GGA-PBEsol gives USbS (P4/nmm, No. 129) a calculated band gap of 0.00 eV.